monoclinic InSc5N6 [P2/m, monoclinic], (001) in-plane biaxial strain of +2.4%, no out-of-plane cell relaxation
functional: DFT-r2SCAN
hole conductivity effective mass (directional harmonic mean): 0.476 m₀
E(ε) − E(0): 20.99 meV per atom
⟨σ∥⟩ (tension positive): 11.47 GPa